Simulation summary

Formula; Symmetry; System; Functional; Result; measured
Au2 Sb1 V1; P21/m, monoclinic; -; r2SCAN+rVV10; "density ρ 12.43 g/cm^3; energy relative to competing phases 94 meV atom⁻¹; cohesive energy (E_coh) 3.89 eV/atom; DOS(E_F) 0.43 per eV per atom"; -
Ir1 Mn3; I4/mmm, tetragonal; -; r2SCAN meta-GGA; "density ρ 10.65 g/cm^3; energy relative to competing phases 9 meV atom⁻¹; cohesive energy (E_coh) 4.56 eV/atom; DOS(E_F) 0.56 per eV per atom"; Ir1 Mn3 (L12 (AuCu3 type), Pm-3m): density = 11070 kg/m³
Cu1 Ga2 Rh1 S5; Pc, monoclinic; -; r2SCAN+rVV10; "density ρ 4.61 g/cm^3; energy relative to competing phases 28 meV atom⁻¹; cohesive energy (E_coh) 4.19 eV/atom"; -
CoMn2O5; P21; -; r2SCAN+U; "density ρ 5.07 g/cm^3; energy relative to competing phases 61 meV atom⁻¹"; -
MoSi3; Pmma; -; r2SCAN meta-GGA; "density ρ 4.90 g/cm^3; energy relative to competing phases 164 meV atom⁻¹; cohesive energy (E_coh) 5.10 eV/atom; DOS(E_F) 0.22 per eV per atom"; -
HfIn; C2/c; no spin; r2SCAN meta-GGA; "density ρ 10.93 g/cm^3; cohesive energy (E_coh) 4.60 eV/atom; DOS(E_F) 0.564 per eV per atom"; -
Mn1 Nb4 S16 Ta17 Ti2; Pm, monoclinic; -; DFT-LDA; "density ρ 9.95 g/cm^3; energy relative to competing phases 105 meV atom⁻¹; DOS(E_F) 0.14 per eV per atom"; -
Ga2 Ge3 In1; R3m, rhombohedral; -; r2SCAN meta-GGA; "density ρ 5.61 g/cm^3; energy relative to competing phases 67 meV atom⁻¹; cohesive energy (E_coh) 3.22 eV/atom; DOS(E_F) 0.20 per eV per atom"; -